First-principles data

According to r2SCAN+rVV10, AlIn7Sb8(100) surface (F-43m, cubic) (outermost layer half a plane of In, subsurface 4 Sb, from the bulk band edges) has an ionization energy of 4.52 eV.